Calculated properties

GGA-PBEsol run on MnTiCl₆ (R3̄, #148), +3.38% shear strain between [11-20] and [0001] finished: highest spin moment of any atom = 4.141 μB, energy relative to the unstrained structure = 2.056 meV per atom, τ_shear = 0.899 GPa